We ran r2SCAN meta-GGA on substitutional vanadium on the In site in wurtzite InN (space group #186) and found that its distance from the V atom to its nearest neighbour, N (charge +2) is 1.84 Å and its displacement of the V atom from the lattice site (charge +2) is 0.01 Å.

We ran LC-ωPBE-D3(BJ)/SMD//B3LYP-D4 on the aqueous cleavage of the Sb-O bond of Sb(OH)2-OSb(OH)2 (a cluster model of the native oxide of a III-V compound of Sb) by H2O2 (keeping its O-O bond) (3 extra explicit H2O, [etchant] = 1 M, associative pathway) (remark: this method missed its lab check) and found that its Gibbs energy barrier at 25 °C (largest rise from the reactants or any minimum reached first) is 74.2 kJ/mol and its log10 of the Eyring rate per bond in s⁻¹ (25 °C, 1 mol/L of etchant) is -0.2.

When gaseous Ga(tBu) (name: (tert-butyl)gallium) is calculated with binary-encounter-Bethe (BEB) theory on Hartree-Fock orbitals with an ωB97M-V threshold (remark: not checked against measurements), the total electron-impact ionization cross section at 50 eV is 13.9 Å², the total electron-impact ionization cross section at 70 eV is 14.5 Å², the total electron-impact ionization cross section at 100 eV is 14.0 Å², the total electron-impact ionization cross section at 200 eV is 11.0 Å², the total electron-impact ionization cross section at 500 eV is 6.57 Å² and the total electron-impact ionization cross section at 1000 eV is 4.05 Å².

We ran rev-vdW-DF2//r2SCAN+rVV10 on the reaction NH3(g) → N(surface) + 3/2 H2(g) on N-covered NiAl(110) at a coverage of 1.1 N atoms/nm², starting from the clean surface (0.92 nm² surface cell) (remark: r2SCAN+rVV10 missed its lab check) and found that its mean reaction energy (from zero up to this coverage) is 0.47 eV.